Simulation summary

scalar-relativistic MP2 gives the isolated neutral Ne–Ne diatomic system (pair energy minus the sum of the isolated-atom energies, lowest state found) (remark: the same calculation in r2SCAN missed its lab check on noble gases' repulsion below 80 eV) a pair interaction energy at an interatomic distance of 2.4 Å of 0.048 eV and a pair interaction energy at an interatomic distance of 2.6 Å of 0.015 eV.

scalar-relativistic LDA predicts that a free pair of neutral hydrogen and phosphorus atoms (pair energy minus the sum of the isolated-atom energies, lowest state found) (remark: not checked against measurements) has a pair interaction energy at an interatomic distance of 0.25 Å of 252.0 eV, a pair interaction energy at an interatomic distance of 0.3 Å of 178.0 eV, a pair interaction energy at an interatomic distance of 0.35 Å of 131.6 eV, a pair interaction energy at an interatomic distance of 0.4 Å of 99.93 eV, a pair interaction energy at an interatomic distance of 0.45 Å of 76.77 eV and a pair interaction energy at an interatomic distance of 0.5 Å of 59.08 eV.

scalar-relativistic PBE0 predicts that an isolated pair of neutral Cu and Lu atoms (lowest electronic state found, relative to the separate atoms) (remark: not checked against measurements) has a pair interaction energy at an interatomic distance of 0.35 Å of 7354.1 eV, a pair interaction energy at an interatomic distance of 0.4 Å of 4938.1 eV, a pair interaction energy at an interatomic distance of 0.45 Å of 3429.0 eV, a pair interaction energy at an interatomic distance of 0.5 Å of 2449.3 eV, a pair interaction energy at an interatomic distance of 0.6 Å of 1311.6 eV and a pair interaction energy at an interatomic distance of 0.7 Å of 711.1 eV.

scalar-relativistic Hartree-Fock gives a free pair of neutral neon and mercury atoms (pair energy minus the sum of the isolated-atom energies, lowest state found) (remark: not checked against measurements) a pair interaction energy at an interatomic distance of 1.2 Å of 44.53 eV, a pair interaction energy at an interatomic distance of 1.3 Å of 29.56 eV, a pair interaction energy at an interatomic distance of 1.4 Å of 19.57 eV, a pair interaction energy at an interatomic distance of 1.5 Å of 13.12 eV, a pair interaction energy at an interatomic distance of 1.6 Å of 8.923 eV and a pair interaction energy at an interatomic distance of 1.8 Å of 4.322 eV.

scalar-relativistic Hartree-Fock predicts that a free pair of neutral scandium and zinc atoms (pair energy minus the sum of the isolated-atom energies, lowest state found) (remark: not checked against measurements) has a pair interaction energy at an interatomic distance of 1.1 Å of 60.42 eV, a pair interaction energy at an interatomic distance of 1.2 Å of 41.18 eV, a pair interaction energy at an interatomic distance of 1.3 Å of 28.71 eV, a pair interaction energy at an interatomic distance of 1.4 Å of 20.37 eV, a pair interaction energy at an interatomic distance of 1.5 Å of 14.70 eV and a pair interaction energy at an interatomic distance of 1.6 Å of 10.81 eV.

scalar-relativistic PBE0 gives a free pair of neutral scandium and lead atoms (pair energy minus the sum of the isolated-atom energies, lowest state found) (remark: not checked against measurements) a pair interaction energy at an interatomic distance of 0.3 Å of 9722.2 eV, a pair interaction energy at an interatomic distance of 0.35 Å of 6528.7 eV, a pair interaction energy at an interatomic distance of 0.4 Å of 4491.3 eV, a pair interaction energy at an interatomic distance of 0.45 Å of 3180.1 eV, a pair interaction energy at an interatomic distance of 0.5 Å of 2320.6 eV and a pair interaction energy at an interatomic distance of 0.6 Å of 1310.2 eV.

scalar-relativistic MP2 predicts that a free pair of neutral iron and nickel atoms (pair energy minus the sum of the isolated-atom energies, lowest state found) (remark: not checked against measurements; less sure, as one determinant describes the pair poorly; far from CCSD(T), as second order isn't enough) has a pair interaction energy at an interatomic distance of 1.5 Å of 2.554 eV.

scalar-relativistic PBE0 predicts that a free pair of neutral copper and indium atoms (pair energy minus the sum of the isolated-atom energies, lowest state found) (remark: not checked against measurements) has a pair interaction energy at an interatomic distance of 2.2 Å of -1.482 eV.

scalar-relativistic r2SCAN predicts that a free pair of neutral vanadium and gallium atoms (pair energy minus the sum of the isolated-atom energies, lowest state found) (remark: not checked against measurements) has a pair interaction energy at an interatomic distance of 0.25 Å of 7731.8 eV, a pair interaction energy at an interatomic distance of 0.3 Å of 5007.4 eV, a pair interaction energy at an interatomic distance of 0.35 Å of 3430.0 eV, a pair interaction energy at an interatomic distance of 0.4 Å of 2443.8 eV, a pair interaction energy at an interatomic distance of 0.45 Å of 1700.6 eV and a pair interaction energy at an interatomic distance of 0.5 Å of 1199.9 eV.

scalar-relativistic CCSD(T) gives a free pair of neutral zirconium and xenon atoms (pair energy minus the sum of the isolated-atom energies, lowest state found) (remark: not checked against measurements) a pair interaction energy at an interatomic distance of 0.8 Å of 637.9 eV, a pair interaction energy at an interatomic distance of 0.9 Å of 411.7 eV, a pair interaction energy at an interatomic distance of 1 Å of 277.7 eV, a pair interaction energy at an interatomic distance of 1.1 Å of 191.2 eV, a pair interaction energy at an interatomic distance of 1.2 Å of 132.9 eV and a pair interaction energy at an interatomic distance of 1.3 Å of 93.96 eV.

scalar-relativistic MP2 predicts that a free pair of neutral phosphorus and mercury atoms (pair energy minus the sum of the isolated-atom energies, lowest state found) (remark: not checked against measurements) has a pair interaction energy at an interatomic distance of 0.5 Å of 1723.2 eV, a pair interaction energy at an interatomic distance of 0.6 Å of 969.0 eV, a pair interaction energy at an interatomic distance of 0.7 Å of 582.0 eV, a pair interaction energy at an interatomic distance of 0.8 Å of 358.3 eV, a pair interaction energy at an interatomic distance of 0.9 Å of 221.6 eV and a pair interaction energy at an interatomic distance of 1 Å of 138.2 eV.

scalar-relativistic LDA predicts that an isolated pair of neutral O and Ag atoms (lowest electronic state found, relative to the separate atoms) (remark: not checked against measurements) has a pair interaction energy at an interatomic distance of 1.1 Å of 27.54 eV, a pair interaction energy at an interatomic distance of 1.2 Å of 15.11 eV, a pair interaction energy at an interatomic distance of 1.3 Å of 7.389 eV, a pair interaction energy at an interatomic distance of 1.4 Å of 2.660 eV, a pair interaction energy at an interatomic distance of 1.5 Å of -0.163 eV and a pair interaction energy at an interatomic distance of 1.6 Å of -1.777 eV.

scalar-relativistic ωB97M-V gives a free pair of neutral sodium and lutetium atoms (pair energy minus the sum of the isolated-atom energies, lowest state found) (remark: not checked against measurements) a pair interaction energy at an interatomic distance of 2 Å of 3.107 eV, a pair interaction energy at an interatomic distance of 2.2 Å of 1.895 eV, a pair interaction energy at an interatomic distance of 2.4 Å of 1.093 eV, a pair interaction energy at an interatomic distance of 2.6 Å of 0.493 eV, a pair interaction energy at an interatomic distance of 2.8 Å of 0.088 eV and a pair interaction energy at an interatomic distance of 3 Å of -0.238 eV.

scalar-relativistic CCSD(T) gives a free pair of neutral cobalt and lead atoms (pair energy minus the sum of the isolated-atom energies, lowest state found) (remark: not checked against measurements; lacks spin-orbit coupling, which matters here) a pair interaction energy at an interatomic distance of 1 Å of 191.1 eV, a pair interaction energy at an interatomic distance of 1.1 Å of 123.3 eV, a pair interaction energy at an interatomic distance of 1.2 Å of 79.67 eV, a pair interaction energy at an interatomic distance of 1.4 Å of 32.70 eV, a pair interaction energy at an interatomic distance of 1.5 Å of 20.66 eV and a pair interaction energy at an interatomic distance of 1.6 Å of 13.08 eV.

scalar-relativistic ωB97M-V predicts that a free pair of neutral argon and strontium atoms (pair energy minus the sum of the isolated-atom energies, lowest state found) (remark: not checked against measurements) has a pair interaction energy at an interatomic distance of 1.2 Å of 70.08 eV, a pair interaction energy at an interatomic distance of 1.3 Å of 50.01 eV, a pair interaction energy at an interatomic distance of 1.4 Å of 35.83 eV, a pair interaction energy at an interatomic distance of 1.5 Å of 25.83 eV, a pair interaction energy at an interatomic distance of 1.6 Å of 18.64 eV and a pair interaction energy at an interatomic distance of 1.8 Å of 9.618 eV.

scalar-relativistic MP2 gives an isolated pair of neutral Al and Tc atoms (lowest electronic state found, relative to the separate atoms) (remark: not checked against measurements) a pair interaction energy at an interatomic distance of 1.2 Å of 39.69 eV, a pair interaction energy at an interatomic distance of 1.3 Å of 25.14 eV, a pair interaction energy at an interatomic distance of 1.4 Å of 15.63 eV, a pair interaction energy at an interatomic distance of 1.6 Å of 5.249 eV, a pair interaction energy at an interatomic distance of 1.8 Å of 0.804 eV and a pair interaction energy at an interatomic distance of 2 Å of -0.498 eV.

scalar-relativistic ωB97M-V predicts that a free pair of neutral lithium and titanium atoms (pair energy minus the sum of the isolated-atom energies, lowest state found) (remark: not checked against measurements) has a pair interaction energy at an interatomic distance of 0.07 Å of 8450.8 eV, a pair interaction energy at an interatomic distance of 0.1 Å of 5011.2 eV, a pair interaction energy at an interatomic distance of 0.125 Å of 3538.7 eV, a pair interaction energy at an interatomic distance of 0.15 Å of 2630.8 eV, a pair interaction energy at an interatomic distance of 0.2 Å of 1595.5 eV and a pair interaction energy at an interatomic distance of 0.25 Å of 1030.0 eV.

scalar-relativistic MP2 gives a free pair of neutral chromium and iron atoms (pair energy minus the sum of the isolated-atom energies, lowest state found) (remark: not checked against measurements; less sure, as one determinant describes the pair poorly; far from CCSD(T), as second order isn't enough) a pair interaction energy at an interatomic distance of 1.1 Å of 22.32 eV, a pair interaction energy at an interatomic distance of 1.2 Å of 6.847 eV, a pair interaction energy at an interatomic distance of 1.3 Å of -0.048 eV, a pair interaction energy at an interatomic distance of 1.4 Å of -1.907 eV, a pair interaction energy at an interatomic distance of 1.5 Å of -3.796 eV and a pair interaction energy at an interatomic distance of 1.6 Å of -6.433 eV.

scalar-relativistic ωB97M-V predicts that a free pair of neutral xenon and lanthanum atoms (pair energy minus the sum of the isolated-atom energies, lowest state found) (remark: not checked against measurements) has a pair interaction energy at an interatomic distance of 3.75 Å of 0.012 eV.

scalar-relativistic CCSD(T) gives a free pair of neutral helium and tin atoms (pair energy minus the sum of the isolated-atom energies, lowest state found) (remark: not checked against measurements) a pair interaction energy at an interatomic distance of 2.4 Å of 0.095 eV and a pair interaction energy at an interatomic distance of 2.6 Å of 0.034 eV.

scalar-relativistic LDA predicts that a free pair of neutral cadmium and indium atoms (pair energy minus the sum of the isolated-atom energies, lowest state found) (remark: not checked against measurements) has a pair interaction energy at an interatomic distance of 0.8 Å of 652.6 eV, a pair interaction energy at an interatomic distance of 0.9 Å of 410.8 eV, a pair interaction energy at an interatomic distance of 1 Å of 266.4 eV, a pair interaction energy at an interatomic distance of 1.1 Å of 175.0 eV, a pair interaction energy at an interatomic distance of 1.2 Å of 114.1 eV and a pair interaction energy at an interatomic distance of 1.3 Å of 73.74 eV.

scalar-relativistic r2SCAN predicts that a free pair of neutral chlorine and barium atoms (pair energy minus the sum of the isolated-atom energies, lowest state found) (remark: not checked against measurements) has a pair interaction energy at an interatomic distance of 0.25 Å of 9745.5 eV, a pair interaction energy at an interatomic distance of 0.3 Å of 6409.5 eV, a pair interaction energy at an interatomic distance of 0.35 Å of 4316.5 eV, a pair interaction energy at an interatomic distance of 0.4 Å of 3028.4 eV, a pair interaction energy at an interatomic distance of 0.45 Å of 2204.3 eV and a pair interaction energy at an interatomic distance of 0.5 Å of 1652.3 eV.

scalar-relativistic MP2 predicts that a free pair of neutral chromium and strontium atoms (pair energy minus the sum of the isolated-atom energies, lowest state found) (remark: not checked against measurements) has a pair interaction energy at an interatomic distance of 1.6 Å of 8.779 eV, a pair interaction energy at an interatomic distance of 2 Å of 3.453 eV, a pair interaction energy at an interatomic distance of 2.2 Å of 1.931 eV, a pair interaction energy at an interatomic distance of 2.4 Å of 0.977 eV, a pair interaction energy at an interatomic distance of 2.6 Å of 0.375 eV and a pair interaction energy at an interatomic distance of 2.8 Å of 0.017 eV.

scalar-relativistic r2SCAN gives a free pair of neutral chromium and barium atoms (pair energy minus the sum of the isolated-atom energies, lowest state found) (remark: not checked against measurements) a pair interaction energy at an interatomic distance of 1.3 Å of 44.03 eV, a pair interaction energy at an interatomic distance of 1.4 Å of 28.62 eV, a pair interaction energy at an interatomic distance of 1.5 Å of 18.56 eV, a pair interaction energy at an interatomic distance of 1.6 Å of 11.97 eV, a pair interaction energy at an interatomic distance of 1.8 Å of 5.110 eV and a pair interaction energy at an interatomic distance of 2 Å of 2.063 eV.